Simulation summary

We ran r2SCAN on an O atom (bonded to 1 Ga and 3 Zn; 3.83 Å from the defect) at interstitial H (charge -1; as a hydroxyl; nearest metals Ga at 2.5 Å, Ga at 2.5 Å, Ga at 2.8 Å, Ga at 2.9 Å and In at 3.0 Å) in a-InGaZnO$_4$ (remark: not checked against measurements; a learned potential made the glass; metals trap two of the electrons, and in HSE06 such forms are almost never as stable as charge +1; includes a lasting rearrangement of the glass; without the cell's charged background, about 0.2 eV higher per unit of positive charge; with the core hole its sign may differ) and found that its initial-state chemical shift of the O 1s binding energy from its mean in the defect-free film is 0.56 eV and its defect-induced initial-state shift in the O 1s binding energy of the same atom is -0.44 eV.